{"formula": "anatase TiO2(001) hydroxylated to 4.7 terminal OH groups/nm²", "case": "surface Ti atom (bonded to 4 O, and to S of the adsorbate; 1.5 Å below the adsorbate-free surface's top heavy atom) beside the adsorbed product of the step OH* + H2S → SH* + H2O, coverage 0.78 per nm²", "xc": "r2SCAN on r2SCAN+rVV10 geometries", "remark": "the real surface's full reconstruction is left out; the product may have lower forms", "net Bader charge of the titanium atom in the ground state [e]": 2.19, "atoms-in-molecules (AIM) charge on Ti with the core vacancy present and its charge counted [e]": 1.95}